Calculated properties

SiO2 on strain-relaxed Si0.75Ge0.25(001), model's 4 Si atoms bonded to two Si, one Ge and one O in the Si0.75Ge0.25 in a stack
functional: PBEsol on HSE06 geometries
remark: atoms' shifts narrowly missed their lab check; one small model of the interface; the alloy is an ordered stand-in; the frozen core made Si's shifts 12% too large in test molecules
mean initial-state Si 2p BE shift vs. the mean line inside the Si0.75Ge0.25: 0.50 eV
lower end of the range of initial-state Si 2p binding energy shifts from the average line inside the Si0.75Ge0.25: 0.40 eV
highest initial-state Si 2p core-level shift with respect to the mean in the Si0.75Ge0.25 interior: 0.65 eV

La-doped HfO2/SiO2 dielectric stack on the (001) surface of silicon, model's 80 Si atoms bonded to four Si in the Si in a stack
functional: PBEsol on HSE06 geometries
remark: atoms' shifts narrowly missed their lab check; one small model of the interface; the frozen core made Si's shifts 12% too large in test molecules
mean initial-state Si 2p BE shift vs. the mean line inside the Si: -0.05 eV
lowest initial-state contribution to the Si 2p chemical shift from the mean peak position inside the silicon: -0.51 eV
highest initial-state silicon 2p binding energy minus the corresponding mean inside the Si: 0.17 eV

nitrided SiO2 on the 4H-SiC{0001} faces, model's 4 Si atoms bonded to three O and one N in the amorphous SiO2 in a stack
functional: PBEsol on HSE06 geometries
remark: atoms' shifts narrowly missed their lab check; one small model of the interface; the frozen core made Si's shifts 12% too large in test molecules; includes this model's interface dipole
mean initial-state Si 2p binding-energy shift (relative to the mean line inside the 4H-SiC): 0.87 eV
lowest initial-state Si 2p binding-energy shift (relative to the mean line inside the 4H-SiC): 0.67 eV
highest initial-state Si 2p binding-energy shift (relative to the mean line inside the 4H-SiC): 1.08 eV

structural model 3 of SiO2 on (001)-oriented Si, model's 10 Si atoms bonded to two O and two Si in the Si in a stack
functional: PBEsol on HSE06 geometries
remark: atoms' shifts narrowly missed their lab check; one small model of the interface; the frozen core made Si's shifts 12% too large in test molecules
mean initial-state Si 2p BE shift vs. the mean line inside the Si: 0.96 eV
lowest initial-state contribution to the Si 2p chemical shift from the mean peak position inside the silicon: 0.57 eV
highest initial-state silicon 2p binding energy minus the corresponding mean inside the Si: 1.22 eV

HfO2 with an interfacial layer of SiO2 on Si0.75Ge0.25(001) strained to match silicon, model's 2 Si atoms bonded to two Ge and two O in the Si0.75Ge0.25 in a stack
functional: PBEsol on HSE06 geometries
remark: atoms' shifts narrowly missed their lab check; one small model of the interface; the alloy is an ordered stand-in; the frozen core made Si's shifts 12% too large in test molecules
mean initial-state Si 2p BE shift vs. the mean line inside the Si0.75Ge0.25: 0.97 eV
lower end of the range of initial-state Si 2p binding energy shifts from the average line inside the Si0.75Ge0.25: 0.83 eV
highest initial-state Si 2p core-level shift with respect to the mean in the Si0.75Ge0.25 interior: 1.10 eV

Si3N4 on Si(001), model's 2 Si atoms bonded to three Si and one H in the Si in a stack
functional: PBEsol on HSE06 geometries
remark: atoms' shifts narrowly missed their lab check; one small model of the interface; the frozen core made Si's shifts 12% too large in test molecules
mean initial-state Si 2p BE shift vs. the mean line inside the Si: 0.00 eV
lowest initial-state contribution to the Si 2p chemical shift from the mean peak position inside the silicon: -0.11 eV
highest initial-state silicon 2p binding energy minus the corresponding mean inside the Si: 0.11 eV

SiO2/GaN stack with interfaces on the polar GaN faces, model's 26 Si atoms bonded to four O in the amorphous SiO2 in a stack
functional: PBEsol on HSE06 geometries
remark: atoms' shifts narrowly missed their lab check; one small model of the interface; the frozen core made Si's shifts 12% too large in test molecules
mean initial-state Si 2p binding energy shift relative to the average in the amorphous SiO2 interior: -0.10 eV
minimum Si 2p binding energy shift without final-state screening, measured from the average line inside the amorphous SiO2: -0.67 eV
highest initial-state Si 2p binding energy shift with respect to the average inside the a-SiO2: 0.34 eV

amorphous HfO2 on amorphous SiO2, model's 35 Si atoms bonded to four O in the amorphous SiO2 in a stack
functional: PBEsol on HSE06 geometries
remark: atoms' shifts narrowly missed their lab check; one small model of the interface; the frozen core made Si's shifts 12% too large in test molecules
mean initial-state Si 2p binding energy shift relative to the average in the amorphous SiO2 interior: -0.02 eV
minimum Si 2p binding energy shift without final-state screening, measured from the average line inside the amorphous SiO2: -0.61 eV
highest initial-state Si 2p binding energy shift with respect to the average inside the a-SiO2: 0.54 eV

SiO2 on Ge(001), model's 29 Si atoms bonded to four O in the amorphous SiO2 in a stack
functional: PBEsol on HSE06 geometries
remark: atoms' shifts narrowly missed their lab check; one small model of the interface; the frozen core made Si's shifts 12% too large in test molecules
mean initial-state Si 2p binding energy shift relative to the average in the amorphous SiO2 interior: -0.07 eV
minimum Si 2p binding energy shift without final-state screening, measured from the average line inside the amorphous SiO2: -0.38 eV
highest initial-state Si 2p binding energy shift with respect to the average inside the a-SiO2: 0.27 eV

a-Al2O3 on a-Si3N4, model's 2 Si atoms bonded to three O and one N in the amorphous Si3N4 in a stack
functional: PBEsol on HSE06 geometries
remark: atoms' shifts narrowly missed their lab check; one small model of the interface; the frozen core made Si's shifts 12% too large in test molecules
mean initial-state Si 2p binding energy shift relative to the average in the amorphous Si3N4 interior: 1.04 eV
minimum Si 2p binding energy shift without final-state screening, measured from the average line inside the amorphous Si3N4: 0.61 eV
highest initial-state Si 2p binding energy shift with respect to the average inside the a-Si3N4: 1.48 eV

HfO2 on Si(001), model's 2 Si atoms bonded to two Si, one H and one O in the Si in a stack
functional: PBEsol on HSE06 geometries
remark: atoms' shifts narrowly missed their lab check; one small model of the interface; the frozen core made Si's shifts 12% too large in test molecules
mean initial-state Si 2p BE shift vs. the mean line inside the Si: 0.38 eV
lowest initial-state contribution to the Si 2p chemical shift from the mean peak position inside the silicon: 0.23 eV
highest initial-state silicon 2p binding energy minus the corresponding mean inside the Si: 0.54 eV

ZrO2-on-SiO2 dielectric stack on the (001) surface of silicon, model's 80 Si atoms bonded to four Si in the Si in a stack
functional: PBEsol on HSE06 geometries
remark: atoms' shifts narrowly missed their lab check; one small model of the interface; the frozen core made Si's shifts 12% too large in test molecules
mean initial-state Si 2p BE shift vs. the mean line inside the Si: -0.05 eV
lowest initial-state contribution to the Si 2p chemical shift from the mean peak position inside the silicon: -0.56 eV
highest initial-state silicon 2p binding energy minus the corresponding mean inside the Si: 0.17 eV